1. ordered Mg₀.₇₅Cd₀.₂₅Te (space group P4̄3m), I_Te center, an ordered alloy: r2SCAN+rVV10 iodine Bader net charge at a total defect charge of +1 -0.84 e, iodine Bader net charge at a total defect charge of -1 -0.88 e